{"formula": "wurtzite AlN doped with 25% In on the cation sites", "case": "stress-free, single Al36In12N48 special quasirandom structure, lowest-barrier path found without constraints for polarization reversal in 48 formula units", "xc": "PBEsol", "remark": "not checked against measurements", "polarization switching barrier [meV per formula unit]": 93.7}
{"formula": "monoclinic hafnium dioxide", "case": "iron at the hafnium position, defect charge -1, electron spin 5/2, point symmetry ~C1", "xc": "DD-PBE0 on HSE06 geometries", "total spin-up minus spin-down population of the Fe atoms [electrons]": 4.29, "total spin-up minus spin-down population of the Hf atoms [electrons]": 0.03, "total spin-up minus spin-down population of the O atoms [electrons]": 0.68}
{"formula": "the gas-phase reaction Sn(NEtMe)2 → Sn(NEtMe) + NEtMe", "xc": "a collision-limit estimate on r2SCAN-D4//PBE0-D3(BJ)", "remark": "not checked against measurements", "log10(k∞,max/s⁻¹) at 200 °C": -4.7, "log10(k∞,max/s⁻¹) at 300 °C": -0.3, "log10(k∞,max/s⁻¹) at 400 °C": 2.8}
{"formula": "elementary step CH3OH* + iPr-amd* → CH3O* + HiPr-amd* over Co(0001)", "case": "HiPr-amd: N,N'-diisopropylacetamidine, iPr-amd: N,N'-diisopropylacetamidinate", "xc": "harmonic transition-state theory on r2SCAN+rVV10//rev-vdW-DF2", "remark": "the same calculation in rev-vdW-DF2 missed its lab check on barriers", "log10 of the forward rate constant in site⁻¹ s⁻¹ at 200 °C and unit coverages": 8.5, "log10 of the forward rate constant in site⁻¹ s⁻¹ at 300 °C and unit coverages": 9.1, "log10 of the forward rate constant in site⁻¹ s⁻¹ at 400 °C and unit coverages": 9.4, "base-10 logarithm of the per-site reverse rate constant in s⁻¹ at 300 °C and unit coverages": 7.7}
{"formula": "the reaction TiF* → Ti* + F* on N/Ti-terminated TiN(100)", "xc": "optB88-vdW//rev-vdW-DF2", "remark": "the same calculation in rev-vdW-DF2 missed its lab check", "intrinsic activation energy of the surface step, from the adsorbed reactant [eV]": 1.24}
{"formula": "single Ir adatom at an Ta-substituted B-type step of Ir(111), with every second edge atom replaced by Ta", "xc": "transition-state theory on RPBE with r2SCAN+rVV10's prefactor", "remark": "the same calculation in r2SCAN+rVV10 missed its lab check on barriers; the added element's arrangement is assumed", "per-path rate constant for interlayer hopping down the step at 25 °C [s⁻¹]": 110000, "per-path rate constant for interlayer hopping down the step at 100 °C [s⁻¹]": 3.2e+06, "per-path rate constant for interlayer hopping down the step at 250 °C [s⁻¹]": 1.5e+08, "per-path rate constant for interlayer hopping down the step at 400 °C [s⁻¹]": 1.2e+09}
{"formula": "hydroxylated m-ZrO2(-111) slab carrying 4.5 bridging OH per nm²", "case": "reaction O-H* + HfCl4 → O-HfCl3* + HCl at a full inhibitor layer of bis(dimethylamino)dimethylsilane (bound by SiMe2(NMe2)2 + H* → SiC4H12N* + C2H7N; 2.3 per nm²), lateral cell area: 1.33 nm²", "xc": "optB88-vdW//r2SCAN+rVV10", "remark": "not checked against measurements; other bonds change too; the reference layer relaxed to a lower form", "ΔE_rxn (separated reactants → separated products) [eV]": 1.99}
{"formula": "the reaction Nb(CH3)3Cl2(g) + 6 SiH2I2(g) → NbSi2(s) + 3 SiI4(g) + SiCl2(g) + 9/2 H2(g) + 3 CH4(g)", "xc": "ωB97M(2) with measured sublimation enthalpies and rev-vdW-DF2's formation energy of the solid", "remark": "the same calculation in ωB97M-V missed its lab check", "reaction enthalpy at 298 K [eV]": -3.76}
{"formula": "CFO(ads) → CF(ads) + O(ads) on the Rh(111) surface", "xc": "optB88-vdW//rev-vdW-DF2", "remark": "the same calculation in rev-vdW-DF2 missed its lab check", "intrinsic activation energy of the surface step, from the adsorbed reactant [eV]": 1.57}
{"formula": "Hf(NMe2)4 adsorbed on fluorinated rutile TiO2(110), with 5.2 terminal F and 5.2 bridging F per nm²", "case": "coverage 0.87 per nm², intact", "xc": "rev-vdW-DF2//r2SCAN+rVV10", "remark": "not checked against measurements; the gap nearly closes, so it's sensitive to the cell and method; depends on the slab's thickness; the surface is metastable, as it has a lower form; at best metastable, as a reacted form is lower in r2SCAN+rVV10", "E_ad (negative values indicate attraction to the surface) [eV]": -2.37}
{"formula": "gas-phase reaction AlEt3(AsH3) → AlEt3 + AsH3", "xc": "CCSD(T)//PBE0-D3(BJ)", "DH_298 (bond dissociation enthalpy) [kJ mol⁻¹]": 36.6}
{"formula": "gas-phase reaction WF6 + SiH(NH2)3 → WHF5 + SiF(NH2)3", "case": "second reactant: a molecular model of a hydride on nitride; surface modeled: silicon nitride", "xc": "ωB97X-D3(BJ)", "entropy change of the reaction at 298 K and 1 bar [J/(mol K)]": 36.5, "zero-point energy difference (products minus reactants) [kJ mol⁻¹]": -0.6}
{"formula": "amorphous Si3N4 with 4.3×10¹⁴ cm⁻² NH2 and 4.3×10¹⁴ cm⁻² NH", "case": "reaction [C4H7O2]* + Ru(tmm)(CO)3 → [C4H7O2]Ru(tmm)(CO)2* + CO (Ru(tmm)(CO)3 = tricarbonyl(trimethylenemethane)ruthenium) at a full inhibitor layer of butanoic acid (bound by nPrCOOH + NH2* → C4H7O2* + NH3; 4.3 per nm²), in-plane cell area 1.16 nm², pressure of the gas 10 Pa", "xc": "transition-state theory on HSE06-D3(BJ)//r2SCAN+rVV10", "remark": "not checked against measurements; its edge-sharing tetrahedra may be unusually reactive; one patch of a glass that a learned potential made; the slab has a lower form; with estimated vibrations", "Arrhenius activation energy of the surface reaction starting from the adsorbed state at 250 °C [eV]": 2.43, "log10 of the rate constant from the adsorbed state in s⁻¹ at 250 °C": -9.9, "log10 of the reverse rate constant in s⁻¹ at 250 °C": 11.9, "decadic logarithm of the reaction probability per incident molecule at 250 °C": -22.5}
{"formula": "amorphous In-Ga-Zn oxide (In:Ga:Zn = 1:1:2)", "case": "Ga atom (bonded to 4 O at 1.83 to 1.89 Å), defect-free, quenched sample 5", "xc": "r2SCAN with semicore states", "remark": "such values missed their lab check; a learned potential made the glass", "⁷¹Ga quadrupolar coupling constant C_Q [MHz]": -22.6}
{"formula": "monoclinic (P21/c) ZrO2 with uncompensated vacancies on 4.69% of the O sites", "case": "stress-free, Zr32O61 cell", "xc": "HSE06 on r2SCAN+rVV10 geometries", "remark": "not checked against measurements", "offset of the highest occupied level from that of the polar Pca2_1 phase, aligned at the anions [eV]": 0.65, "conduction band minimum relative to that of the polar Pca21 phase (aligned at the anions) [eV]": -0.10}
{"formula": "polar orthorhombic Hf0.5Zr0.5O2 (space group 29) with a cation-site Te fraction of 6.25%", "case": "stress-free, single Hf15Zr15Te2O64 special quasirandom structure, collective polarization reversal through the nonpolar tetragonal intermediate", "xc": "r2SCAN+rVV10", "remark": "not checked against measurements", "polarization switching barrier [meV per formula unit]": 78.8, "energy of the polarization-reversed state with respect to the starting state, for a fixed dopant arrangement [meV per formula unit]": 3.1, "P_s along c (ΔP/2) [μC cm⁻²]": 49.9}
{"formula": "a-In–Ga–Zn–O with cation ratio In:Ga:Zn = 3:1:1", "case": "In atom (bonded to 5 O; 3.87 Å from the defect) at an O vacancy holding one H (charge -1; as H on metal; the missing O was bonded to 3 In and 1 Ga; nearest metals Ga at 1.4 Å, In at 2.0 Å, In at 2.5 Å, In at 3.6 Å and Ga at 3.9 Å)", "xc": "r2SCAN", "remark": "such values missed their lab check, which had only other elements; a learned potential made the glass; metals trap two of the electrons, and in HSE06 such forms are almost never as stable as charge +1", "C_Q(¹¹⁵In) [MHz]": 329, "η_Q": 0.51}
{"formula": "InGaZnO4 in a low-density amorphous state at 4.75 g/cm³", "case": "H atom (neighbours Ga at 1.62 Å (which has 3 O), Zn at 1.92 Å (4 O); nearest O at 2.48 and 2.65 Å) at an O vacancy holding two H (charge +2; as one H on metal and a hydroxyl; the missing O was bonded to 2 In, 1 Ga and 1 Zn; nearest metals Zn at 2.0 Å, Ga at 2.1 Å, In at 2.6 Å, In at 2.7 Å and Ga at 3.3 Å)", "xc": "HSE06 on r2SCAN geometries", "remark": "such values missed their lab check, which had only other elements; a learned potential made the glass", "²H C_Q [MHz]": 0.073, "η_Q": 0.20}
{"formula": "CH3CHNCH3 adsorbed on Ru(10-11)", "xc": "rev-vdW-DF2", "smallest bond length between C of the adsorbate and Ru of the surface [angstrom]": 2.14, "smallest bond length between H of the adsorbate and Ru of the surface [angstrom]": 1.93, "smallest bond length between N of the adsorbate and Ru of the surface [angstrom]": 2.09, "longest C–H bond in the adsorbed species [angstrom]": 1.17, "intramolecular C–C bond length of the adsorbed species [angstrom]": 1.51, "longest C–N bond in the adsorbed species [angstrom]": 1.47}
{"formula": "Al-terminated RuAl(100) slab with one Ga atom substituted for Al in its uppermost atomic plane", "xc": "rev-vdW-DF2", "perpendicular height of gallium measured from the outermost atoms of the clean surface [angstrom]": 0.08, "Ga displacement from the ideal lattice site [angstrom]": 0.08, "distance from the gallium atom to its nearest ruthenium neighbor [angstrom]": 2.50, "distance from the gallium atom to its nearest aluminum neighbor [angstrom]": 2.91, "Bader charge of the gallium atom [e]": 0.20, "largest shift in a host atom's position [angstrom]": 0.01}
{"formula": "the gas-phase ion-pair formation e⁻ + Al(CF3)3 → Al(CF3)2⁺ (rearranged) + CF3⁻ + e⁻", "xc": "r2SCAN-D4//ωB97X-D3(BJ)", "remark": "not checked against measurements", "E_th (thermochemical, 0 K) [eV]": 6.65}
{"formula": "clean Cu(111) surface", "case": "reaction MoCp2H2 → C10H11Mo* + H* (by C-H scission; MoCp2H2 = bis(cyclopentadienyl)dihydridomolybdenum), in-plane cell area 0.88 nm², pressure of the gas 10 Pa", "xc": "transition-state theory on r2SCAN+rVV10", "remark": "this method missed its lab check on sticking probabilities; with estimated vibrations", "log10(ν / s⁻¹) of the reaction out of the adsorbed state at 250 °C": 12.6, "log10 of the rate constant from the adsorbed state in s⁻¹ at 250 °C": 7.2}
{"formula": "GeSi3", "sg": "P-4m2", "case": "bismuth at the germanium position, ordered alloy", "xc": "r2SCAN", "number of unpaired electrons in the +1 charge state": 0.0, "number of unpaired electrons in the 0 charge state": 1, "on-site magnetic moment of Bi in the 0 charge state, integrated over the PAW sphere [Bohr magnetons]": 0.00}
{"formula": "α-quartz silicon dioxide", "sg": "P3221", "case": "carbon–carbon complex (C(O)–C(Si)), charge +2, C1 symmetry, atom: the other of the defect's two C, with 1 O, 1 C and 1 Si as neighbours", "xc": "r2SCAN", "largest eigenvalue of the on-site force-constant matrix (all other atoms held fixed) [eV/Å²]": 65.1, "intermediate principal value of the onsite force-constant tensor Φ_ii (all other atoms clamped) [eV/Å²]": 31.7, "on-site force constant along the softest direction (all other atoms fixed) [eV/Å²]": 15.8}
{"formula": "NH3* + I* → NH2* + HI* on RhAl(110) (Al/Rh termination)", "xc": "optB88-vdW//rev-vdW-DF2", "remark": "not checked against measurements", "reaction energy with each species adsorbed separately [eV]": 1.66}
{"formula": "an O vacancy near the interface of monoclinic HfO2(001) on amorphous SiO2", "case": "3.4 Å into the amorphous SiO2 from interface 1, at a site bonded to 2 Si", "xc": "HSE06", "remark": "one site in one model; this method missed its lab check", "a_iso (29Si, atom with the most spin, q = +1) [MHz]": -1108.8}
{"formula": "the gas-phase reaction RuO4 → RuO3 + O", "xc": "ωB97M-V//PBE0-D3(BJ)", "remark": "not checked against measurements; unsure, as CCSD(T) disagrees", "DH_298 (bond dissociation enthalpy) [kJ mol⁻¹]": 323.3, "Gibbs free energy of reaction at 298 K and 1 bar [kJ mol⁻¹]": 275, "Gibbs free energy of reaction at 500 K and 1 bar [kJ mol⁻¹]": 242, "Gibbs free energy of reaction at 700 K and 1 bar [kJ mol⁻¹]": 210}
{"formula": "an extra Sb atom in amorphous Zr61Ni39", "case": "relaxed from the largest voids, mean over sites", "xc": "PBEsol on r2SCAN geometries", "remark": "not checked against measurements; a learned potential made the glass", "insertion energy relative to bulk Sb [eV]": -1.17, "insertion energy at the transition state of the easiest hop, with respect to bulk Sb [eV]": 0.10}
{"formula": "the gas-phase dissociative ionization e⁻ + S(OH)2 → S(OH)⁺ + OH + 2 e⁻", "xc": "r2SCAN-D4//ωB97X-D3(BJ)", "remark": "not checked against measurements", "E_th (thermochemical, 0 K) [eV]": 12.35}
{"formula": "Si(111), with one H on each top Si atom", "case": "etch step (*Si)SiF3 → *SiF + SiF2(g) (SiF2 leaving), 1.15 nm² cell", "xc": "r2SCAN+rVV10", "remark": "this method missed its lab check on desorption", "ΔE_r for forming the separated products [eV]": 2.39, "desorption energy (E_des) of the gas-phase product [eV]": 0.27}
{"formula": "single Si vacancy at the Si-terminated (021) surface of C49 TiSi2", "case": "ideal, unreconstructed surface", "xc": "RPBE", "remark": "the same calculation in r2SCAN missed its lab check on pure metals' adatoms; another, rearranged cut of this plane is lower; this ideal face wouldn't be stable in equilibrium", "E_m (∥ [100]) [eV]": 1.15, "effective diffusion barrier along [100], formation energy plus migration barrier, stoichiometric crystal at 300 °C [eV]": 1.45, "barrier height for diffusion in the [100] direction (lowest metastable state on the path taken as zero) [eV]": 0.93, "E_m (⊥ [100]) [eV]": 1.30, "total activation energy of diffusion (E_form + E_mig), direction perpendicular to [100], stoichiometric crystal at 300 °C [eV]": 1.60}
{"formula": "gas-phase reaction Hf(NMe2)4(py) → Hf(NMe2)4 + pyridine", "case": "py: pyridine", "xc": "PBE0-D3(BJ)", "remark": "not checked against measurements", "DH_298 (bond dissociation enthalpy) [kJ mol⁻¹]": 55.9, "entropy change of the reaction at 298 K and 1 bar [J/(mol K)]": 188}